With r²SCAN, we obtain for delafossite-type CuN₂Ta an enthalpy of formation of -0.7 eV per atom.

Calculations on a (202̄3)-oriented surface of Fe₃SiZr₂ in P6₃/mmc, #194 with r²SCAN yield a surface energy per unit area of 2.4 J m⁻².

With r²SCAN, we obtain for a (0001)-oriented surface of In₃S₆Sc in R3, #146 a surface energy per unit area of 0.3 J m⁻².

Calculations on the (111) surface of Si2BP in I-42d with r²SCAN (remark: may be polar) yield a surface energy per unit area of 1.9 J m⁻².

With r²SCAN, we obtain for the (10-17) surface of dolomite CaMg(CO3)2 in R-3 a surface energy per unit area of 0.7 J m⁻².

Calculations on K₆OS₆Si₂ in P2₁/c, #14 with r²SCAN yield a magnetization M of 0.0 Bohr magnetons per atom.

With optB86b-vdW, we obtain for Bi₂Ge₃Se₆ in R3̄m, #166 (spin-restricted) a density ρ of 6.61 g/cc.

Calculations on Cu₂HgSnTe₄ in I4̄2m, #121 with r²SCAN yield a density ρ of 6.57 g/cc, a cohesive energy of 2.76 eV per atom and a density of states at the Fermi level of 0.03 per eV per atom. Experimentally, it has a density of 6.81 g/cm³ (tetragonal, calculated from lattice parameters, X-ray diffraction).

With r²SCAN, we obtain for Nb₂S in C2/m, #12 a magnetization M of 0.0 Bohr magnetons per atom.

Calculations on C₃Ca₂ in C2/m, #12 with r²SCAN+rVV10 yield a G-modulus of 46 GPa and a Young's modulus of elasticity of 117 GPa.

With PBEsol, we obtain for C₂Cr₂V in Cmcm, #63 a G-modulus of 120 GPa and a Young's modulus of elasticity of 319 GPa.

Calculations on a (123̄2)-oriented surface of GeNi₄O₈Ti in R3m, #160 with r²SCAN (remark: may be polar) yield a surface energy per unit area of 1.3 J m⁻².

With r²SCAN, we obtain for CoNbO4 in C2/m a G-modulus of 81 GPa and a Young's modulus of elasticity of 212 GPa.

With r²SCAN, we obtain for KSbSn in P6₃mc, #186 a density ρ of 4.21 g/cc, an energy relative to the most stable decomposition products of -40 meV/atom and a cohesive energy of 2.66 eV per atom.

Calculations on a (0001)-oriented surface of Bi₂O₆Sr in P3̄1m, #162 with r²SCAN (remark: perhaps lowered by a distortion) yield a surface energy per unit area of 1.5 J m⁻².

With r²SCAN, we obtain for Mn₃Zn₁₁ in Immm, #71 a density ρ of 7.15 g/cc, an energy relative to the most stable decomposition products of 56 meV/atom, a cohesive energy of 1.88 eV per atom and a density of states at the Fermi level of 0.30 per eV per atom.

With r²SCAN, we obtain for the (010) surface of LiIO3 in Pna21 a surface energy per unit area of 0.4 J m⁻².

With r²SCAN, we obtain for the (110) surface of MgTeO4 in P2/c a surface energy per unit area of 1.2 J m⁻².

With r²SCAN+D4 with independent particles and HSE06's gap, where absorption reaches 1 per μm, we obtain for C14H12O3N4 in P21 (gap: HSE06, wavelength: 589, thickness: 500) (remark: by direct transitions alone, 0.13 eV above the indirect gap) an absorption onset (α = 1 μm⁻¹) of 2.63 eV.

With r²SCAN, we obtain for Ca3MoO6 in R-3 a G-modulus of 52 GPa and a Young's modulus of elasticity of 135 GPa.

With r²SCAN+U, we obtain for ClFeLiMoO₄ in P2₁/m, #11 a density ρ of 3.47 g/cc and an energy relative to the most stable decomposition products of 0 meV/atom.

With r²SCAN+U, we obtain for MnV2O5 in Cmcm a maximum magnetic moment on an individual atom of 4.10 μ_B, a saturation magnetisation μ_0M_s of 0.00 T and a min(E_non-FM) − EFM of -7 meV per magnetic atom.

Calculations on TiFeCoGe in F-43m with r²SCAN yield a maximum magnetic moment on an individual atom of 1.45 μ_B, a saturation magnetisation μ_0M_s of 0.00 T, an abs(P(EF)) of 0.00 % and a min(E_non-FM) − EFM of -64 meV per magnetic atom.

With r²SCAN, we obtain for BaMgO₆SrTe in P4/nmm, #129 an atomic volume of 13 Å³ per atom.